DFT results

Crystal & Space group & System & Functional & Remark & Result \\
\hline
W16AgAu & C2/m & - & HSE06 & - & density of states within about 0.4 eV of the Fermi level 0.507 states/eV per atom \\
Nd2Cu2Cd & Immm & - & SCAN+rVV10 & - & density of states within about 0.2 eV of the Fermi level 1.314 states/eV per atom; spin polarisation near the Fermi level 52.89 %; largest spin moment on one atom 2.937 μB \\
Mg4CoCu3 & P4/mmm & - & r2SCAN & - & volume 15 Å³/atom \\
MgScNO & Pbcm & at a pressure of 1.5 GPa & HSE06 & doubtful & hole mass (harmonic mean over directions) 0.494 m_e \\
La2SnN2Se2 & I4/mmm & - & r2SCAN & doubtful & hole mass (harmonic mean over directions) 0.415 m_e \\
V5RuFe4 & P4/mmm & - & PBEsol & - & formation energy -0.2 eV/atom \\
Tl4CdHgSi2S8 & P-42m & - & HSE06 & doubtful & extinction coefficient at 589 nm 0.009 \\
ScCr2B6 & P6/mmm & - & PBEsol & - & formation energy -0.6 eV/atom \\
Fe7Si & I4/mmm & - & PBEsol & - & lowest optical phonon at the zone centre (negative if imaginary) 184.3 cm⁻¹ \\
Cs2ScI5 & P4/mmm & uniaxial strain ∥ [001]: +1.5% & HSE06 & doubtful & hole mass (harmonic mean over directions) 0.925 m_e \\
NaCaLaBr6 & P3 & fixed NaPbLaBr6 cell & PBEsol & - & shear modulus (Hill average) 13.19 GPa; Young's modulus (Hill average) 34.61 GPa; elastic constant C11 45.15 GPa; elastic constant C12 19.46 GPa; elastic constant C13 26.07 GPa \\
PbSnMgTe3 & C2/c & ordered C2 structure with 71% unlike-atom pairs & HSE06 & - & volume 31 Å³/atom \\
ReVS2Se2 & P-6m2 & - & rVV10 & - & theoretical band gap 0.0 eV \\
Cd2Hg2STe3 & P3m1 & - & MACE-MPA-0+D3(BJ) (machine-learned potential) & - & bulk modulus 41 GPa \\
AgZn5 & Cmmm & -0.75% uniaxial strain along [010] & r2SCAN & - & volume 15 Å³/atom \\
Lu4InGaN2 & P-6m2 & - & r2SCAN & - & volume 19 Å³/atom \\
Ni5PdIn2 & I4/mmm & - & r2SCAN & - & lowest optical phonon at the zone centre (negative if imaginary) 47.32 cm⁻¹ \\
Fe3Co3Ni & I4mm & - & PBEsol & - & net magnetic moment 1.8 μB/atom \\
Pd3Ni3GeSi5 & P4mm & uniaxial strain ∥ [110]: -1.2% & r2SCAN & - & theoretical band gap 0.0 eV \\
Li9NO3 & Pm-3m & - & r2SCAN & - & mean electron effective mass 0.46 m_e \\
GeBi2S4 & I-4m2 & - & PBEsol & without LO-TO splitting & highest zone-center phonon frequency 218 cm-1 \\
Li4NiBiO6 & C2/c & - & PBE+U & - & formation energy -1.8 eV/atom \\
CoAl5 & P4/mmm & - & PET-OMat-S (machine-learned potential) & - & lowest optical phonon at the zone centre (negative if imaginary) 54.57 cm⁻¹ \\
AgTaF6 & P42/mcm & - & r2SCAN0+SOC & - & theoretical band gap 6.5 eV \\